First-principles data

Task: estimate the ωB97X-D3(BJ) result for the homogeneous gas-phase protolytic reaction between TiCl4 and CH3SH producing Ti(CH3S)Cl3 and HCl.
Answer: d(Ti–S) of the new bond in the first product 2.21 Å, Mayer bond order (MBO) of the newly formed Ti–S bond in the first product 1.32, Hirshfeld stockholder charge on the first product's titanium atom 0.37 e, new H–Cl bond length in the second product 1.28 Å and Mayer's bond order for the new hydrogen-chlorine bond in the second-listed product 0.99